a shorted capacitor of polar (Pca21) HfO2 (001) between N-ended TaN(111) electrodes, 8 cation planes thick, rock-salt TaN strained to fit the film, abrupt single-domain model, polarization counted from cubic fluorite
functional: r2SCAN+rVV10
remark: this method missed its lab check; an electrode reconstructed; includes any change in the interface's bonding
ferroelectric modulation of the electron barrier height (polarisation away from minus towards the electrode): -2.02 eV
λ_eff: -0.114 angstrom